Calculated properties

CsYTe2 (space group R-3m) by DFT-HSE06 => computed minimum vertical gap between the valence and conduction bands 2.75 eV, bandgap calculated with spin–orbit coupling (SOC) 1.63 eV